{"compound": "chalcopyrite CuBSe2", "space_group": "I-42d", "system": "(110) surface, 9.3 Å film", "method": "WC", "remark": "doubtful: it includes the strain energy of another functional's geometry", "specific surface energy [J m-2]": 0.39}
{"compound": "Y3Se2", "space_group": "R-3c", "system": "(10-11) surface, 11.3 Å film", "method": "rMS-RPBEl", "remark": "doubtful: it includes the strain energy of another functional's geometry", "specific surface energy [J m-2]": 0.72}
{"compound": "(11-20)-oriented CsCrTe2 surface", "space_group": "R-3m", "system": "8.3-Å-thick slab", "method": "r2SCAN", "specific surface energy [J m-2]": 0.32}
{"compound": "Ti3Cu4Ge2", "space_group": "P-62m", "system": "(10-10) surface, 5.3 Å film", "method": "PBEsol", "specific surface energy [J m-2]": 2.22}
{"compound": "(010)-oriented Sr2PdO4 surface", "space_group": "Pbam", "system": "14.6-Å-thick slab", "method": "r2SCAN", "specific surface energy [J m-2]": 1.60}
{"compound": "(100)-oriented W5Ag3 surface", "space_group": "Immm", "system": "5.0-Å-thick slab", "method": "SevenNet-l3i5 (machine-learned potential)", "remark": "doubtful: the cell's symmetry or starting geometry may have kept it from a lower structure", "specific surface energy [J m-2]": 3.52}
{"compound": "(100)-oriented Zr3CoGe2 surface", "space_group": "Pnma", "system": "10.6-Å-thick slab", "method": "HSE06", "remark": "doubtful: it includes the strain energy of another functional's geometry", "specific surface energy [J m-2]": 1.78}
{"compound": "(100)-oriented RuIr5 surface", "space_group": "Cmmm", "system": "3.8-Å-thick slab", "method": "LDA", "remark": "doubtful: it includes the strain energy of another functional's geometry", "specific surface energy [J m-2]": 4.00}
{"compound": "Pb3Sn2S4Se", "space_group": "I4mm", "system": "(110) surface, 11.7 Å film", "method": "PET-OMAD-S (machine-learned potential)", "specific surface energy [J m-2]": 0.18}
{"compound": "orthorhombic LaYO3", "space_group": "Pnma", "system": "(100) surface, 12.1 Å film", "method": "HISS", "remark": "doubtful: it includes the strain energy of another functional's geometry", "specific surface energy [J m-2]": 1.12}
{"compound": "(001)-oriented ZrIr2Si surface", "space_group": "Cmcm", "system": "13.8-Å-thick slab", "method": "r2SCAN", "specific surface energy [J m-2]": 2.88}
{"compound": "(110)-oriented MoGaO3 surface", "space_group": "C2/c", "system": "13.4-Å-thick slab", "method": "HISS", "remark": "not the ground state; doubtful: it includes the strain energy of another functional's geometry", "specific surface energy [J m-2]": 1.47}
{"compound": "Co2V2O7", "space_group": "C2/m", "system": "(010) surface, 4.2 Å film", "method": "SevenNet-0 (machine-learned potential)", "specific surface energy [J m-2]": 0.59}
{"compound": "(001)-oriented CrPd2Au6 surface", "space_group": "C2/m", "system": "12.1-Å-thick slab", "method": "TM", "remark": "not the ground state; doubtful: it includes the strain energy of another functional's geometry", "specific surface energy [J m-2]": 1.58}
{"compound": "Cd2Hg2ZnTe5", "space_group": "I-4m2", "system": "(100) surface, 4.5 Å film", "method": "BEEF-vdW", "remark": "doubtful: it includes the strain energy of another functional's geometry", "specific surface energy [J m-2]": 0.17}
{"compound": "(010)-oriented HfTi7N4 surface", "space_group": "Imm2", "system": "6.9-Å-thick slab", "method": "r2SCAN", "specific surface energy [J m-2]": 2.47}
{"compound": "(100)-oriented Cs2IrFCl5 surface", "space_group": "I4mm", "system": "14.2-Å-thick slab", "method": "PBEsol", "specific surface energy [J m-2]": 0.11}
{"compound": "(101)-oriented Nb5Te4 surface", "space_group": "I4/m", "system": "13.7-Å-thick slab", "method": "PET-OMat-S (machine-learned potential)", "specific surface energy [J m-2]": 0.96}
{"compound": "(10-10)-oriented Ni5Si surface", "space_group": "P-62m", "system": "3.7-Å-thick slab", "method": "PBEsol", "specific surface energy [J m-2]": 2.69}
{"compound": "(100)-oriented Ca2CrN3 surface", "space_group": "P-1", "system": "14.1-Å-thick slab", "method": "HSE06", "specific surface energy [J m-2]": 1.08}
{"compound": "karelianite (vanadium trioxide)", "system": "(10-11) surface plane, 6.0-Å-thick slab", "method": "SevenNet-l3i5 (machine-learned potential)", "specific surface energy [J m-2]": 1.66}
{"compound": "(11-20)-oriented BaTlSb surface", "space_group": "P63mc", "system": "9.7-Å-thick slab", "method": "PET-OMat-S (machine-learned potential)", "specific surface energy [J m-2]": 0.35}
{"compound": "MgCd2ZnSe4", "space_group": "P3m1", "system": "(11-20) surface, 4.2 Å film", "method": "HSE06", "specific surface energy [J m-2]": 0.27}
{"compound": "(010)-oriented Sc3SbSe2 surface", "space_group": "C2/c", "system": "11.7-Å-thick slab", "method": "HSE06", "remark": "doubtful: it includes the strain energy of another functional's geometry", "specific surface energy [J m-2]": 0.85}
{"compound": "(100)-oriented BaSrAu4 surface", "space_group": "Immm", "system": "9.5-Å-thick slab", "method": "r2SCAN+SOC", "remark": "doubtful: it includes the strain energy of another functional's geometry", "specific surface energy [J m-2]": 0.78}
{"compound": "(0001)-oriented Cu3In surface", "space_group": "P63/mmc", "system": "6.4-Å-thick slab", "method": "r2SCAN", "specific surface energy [J m-2]": 1.13}
{"compound": "(001)-oriented wolframite-type magnesium molybdate surface", "space_group": "P2/c", "system": "4.9-Å-thick slab", "method": "r2SCAN+rVV10", "specific surface energy [J m-2]": 0.95}
{"compound": "(110)-oriented FePdNi4 surface", "space_group": "C2/m", "system": "12.8-Å-thick slab", "method": "EAM (force field)", "specific surface energy [J m-2]": 1.90}
{"compound": "(110)-oriented NbWGe4 surface", "space_group": "C2/m", "system": "12.4-Å-thick slab", "method": "r2SCAN", "specific surface energy [J m-2]": 1.66}
{"compound": "(010)-oriented thallium manganese trichloride surface", "space_group": "Pnma", "system": "5.6-Å-thick slab", "method": "r2SCAN", "specific surface energy [J m-2]": 0.26}
{"compound": "(11-20)-oriented RbScTe2 surface", "space_group": "P63/mmc", "system": "8.5-Å-thick slab", "method": "PBEsol", "specific surface energy [J m-2]": 0.37}
{"compound": "(010)-oriented AgTl2CrCl6 surface", "space_group": "C2/m", "system": "10.3-Å-thick slab", "method": "PET-OMat-S (machine-learned potential)", "specific surface energy [J m-2]": 0.12}